formula; symmetry; case; method; result
SrPbSO6; P312, #149; on the lattice of SrGeSO6; DSH; theoretical smallest direct gap 6.281 eV
AgAuS2; C2/m, #12; -; r2SCAN; "lattice constant a 7.865 Å; lattice constant b 3.525 Å; lattice constant c 6.556 Å; density 7.273 g/cm³; mean distance to the nearest neighbour 2.389 Å; β of the conventional cell 112.0 °"
WRuPtNi; I-4m2; -; r2SCAN; "density of states within about 0.2 eV of the Fermi level 0.850 states/eV per atom; mean Fermi velocity 3.303 10⁵ m/s; Drude plasma energy (mean over directions) 4.647 eV; Drude plasma energy (in the basal plane) 4.454 eV; Drude plasma energy (along c) 5.012 eV; resistivity times mean free path, ρλ (mean over directions) 10.50 10⁻¹⁶ Ω m²"
BaSrSeSO8; P3m1, #156; +1% biaxial strain in the (10-10) plane; r2SCAN; volume 18.0 Å³/atom
InGaMgO4; Imma, #74; -; r2SCAN; "lowest optical phonon at the zone centre (negative if imaginary) 97.69 cm⁻¹; mean lattice thermal conductivity at 300 K 15.84 W/(m K); mean lattice thermal conductivity at 300 K with a single isotope of each element 15.91 W/(m K)"
InGaB2Sb4; Amm2; -; HSE06; lowest optical phonon at the zone centre (negative if imaginary) 31.64 cm⁻¹
InAl2BP4; R3m; at 16 GPa; PBEsol+D3; volume 16.8 Å³/atom
AgZnGa6; P4/mmm, #123; on the lattice of MgZnGa6; r2SCAN; theoretical band gap 0.00 eV
HfSSe; P3m1, #156; -2% biaxial strain in the (0001) plane; HSE06+D3(BJ); volume 21.7 Å³/atom
Sr3ZnN2O; P4/mmm; -; MACE-MPA-0+D3(BJ) (machine-learned potential); formation energy -1.34 eV/atom
YCuSe2; C2/m, #12; -; MACE-MPA-0 (machine-learned potential); formation energy -1.24 eV/atom
GaAl2As2Sb; I-4m2, #119; -; PBEsol; bulk modulus 64 GPa